Computed values

- alpha-cristobalite SiO2 (101) surface, single silanol coverage 4.9 /nm², reaction O-SiH3* + H2O → O-SiH2(OH)* + H2 (co-reactant's ligand exchange; following O-H* + SiH3(NiPr2) → O-SiH3* + HNiPr2; the grafted Si is bonded to one O of the surface), 1.63 nm² cell: rev-vdW-DF2//r2SCAN+rVV10 (remark: not checked against measurements) adsorption energy before reaction (negative if bound) -0.66 eV, net reaction energy including product desorption, from separated reactants to separated products -1.27 eV, overall reaction energy at the best site found, separated reactants to separated products -1.34 eV, reaction energy to the adsorbed product state, referenced to the separated reactants, before desorption -1.36 eV, product desorption energy 0.09 eV
- N_O in low-density a-InGaZnO4 (5.24 g/cm³), at an O site originally bonded to Zn at 2.02 Å, Zn at 2.04 Å, In at 2.22 Å, In at 2.23 Å: HISS (remark: a learned potential made the glass; not checked against measurements, and a related check on crystals missed; a single hole may be bound too weakly; one site in one model) (0/−) charge transition level below the CBM 1.55 eV, (0/−) charge transition level above the VBM 1.99 eV